| Crystal | System | Functional | Remark | Result |
|---|---|---|---|---|
| the reaction N2H4* → NH2NH* + H* on Rh(111) precovered with 2.5 Me-amd per nm² | 1.57 nm² cell, Me-amd: N,N'-dimethylacetamidinate | optB88-vdW//rev-vdW-DF2 | not checked against measurements | reaction energy with each species adsorbed separately -0.27 eV |
| reaction Co(acac)* → Co* + acac* on Co/Si-terminated CoSi2(110) | acac: acetylacetonate | rev-vdW-DF2 | this method puts whole depositions too far uphill | reaction energy with each species adsorbed separately -0.72 eV |
| the reaction CH2CC* → CHCC* + H* on Hf/N-terminated HfN(100) | - | RPBE//rev-vdW-DF2 | not checked against measurements | reaction energy with each species adsorbed separately 0.44 eV |
| decomposition CHCHCCH* → CHCCH* + CH* on MoSi2(110) (tetragonal, Mo/Si-terminated) | - | optB88-vdW//rev-vdW-DF2 | not checked against measurements | reaction energy with each species adsorbed separately -0.49 eV |
| amorphous Ta2O5 | reaction Ta-O + CH3OH → Ta-OCH3 + H-O of one molecule with one Ta-O bond, at one 1.9 Å bond picked for a low transition state, with the attacked Ta bonded to 6 O, and the leaving O to 2 Ta at an angle of 130° to the bond | rev-vdW-DF2 on r²SCAN+rVV10 geometries | the same calculation in r2SCAN+rVV10 missed its lab check on reaction energies; a learned potential made the glass; other bonds change too; the search is unsure in glasses with a metal; the attacked bond doesn't fully break | reaction energy ΔE referenced to the isolated molecule and the bare glass, negative if favorable -0.38 eV |
| Ru(chd)(CO)3* → Ru(CO)3* + chd* on Ru(10-15) | chd: 1,3-cyclohexadiene | rev-vdW-DF2 | this method puts whole depositions too far uphill | reaction energy with each species adsorbed separately -1.34 eV |
| reaction Ni(Me-amd)* → Ni* + Me-amd* on Ni/Si-terminated NiSi(010) (axes b < a < c) | Me-amd: N,N'-dimethylacetamidinate | r²SCAN+rVV10//rev-vdW-DF2 | this method puts whole depositions too far uphill | reaction energy with each species adsorbed separately -0.26 eV |
| stepped Si(001)-(2×1) (rebonded SB steps, otherwise clean) | reaction SiCl3* → SiCl2* + Cl* (decomposition of an adsorbed fragment; the group's Cl moves to a surface Si atom that is two bonds from its site, and its Si atom bonds to a surface Si atom that is bonded to its site) at two neighbouring rebonded atoms at a step's foot (Si-SiCl3 and Si-Cl), surface supercell of 4.73 nm² | r²SCAN+rVV10 | not checked against measurements; a bare dimer is flat rather than buckled in some state; its electronic state is in doubt; the steps were kept buckled, though a level form with spins is lower in some methods | ΔrE -0.47 eV; ΔE to the best-site product found -1.02 eV |